According to PBEsol (partly with r²SCAN force constants) + T-matrix and Boltzmann transport, interstitial F (F$_\text{i}$) in 3C-gallium(III) phosphide (charge -1, no free-carrier scattering) (remark: the same calculation in r2SCAN missed its lab check on dopants that give free carriers; the defect's scattering is probably a little low) has a defect concentration at which κ$_{latt}$(300 K) is 10% below its defect-free value of 4.8e+18 per cm³ and a defect concentration at which κ$_{latt}$(300 K) is 50% below its defect-free value of 9.3e+19 per cm³. At the rev-vdW-DF2 level, Al(C$_{2}$H$_{5}$)$_{3}$ adsorbed on O-precovered (15.8 nm⁻²) Al-terminated RuAl(100) (1.07 nm² cell) (remark: this method missed its lab check on clean surfaces; the surface itself rearranges; an adsorbed state may be short-lived; it may split as it lands; may include a further rebuilding of the surface) shows an E$_{ad}$ (negative = bound) of -1.96 eV and an adsorption energy difference from the bare surface (positive if weaker) of -0.27 eV. At the r²SCAN+rVV10 level, BCl$_{3}$ on fluorinated monoclinic HfO$_{2}$($\bar{1}$11) with 18.3 F/nm² (coverage 0.76 per nm², intact) (remark: not checked against measurements; the surface is metastable, as it has a lower form) shows an energy of adsorption, negative when adsorption is favorable of -0.44 eV. According to ωB97M-V//ωB97X-D3(BJ), the unimolecular gas-phase decomposition of the rearranged TaCl$_{2}$Br$_{3}$ monocation to TaClBr$_{3}$⁺ + Cl (remark: not checked against measurements) has a dissociation energy D_0 of 1.12 eV.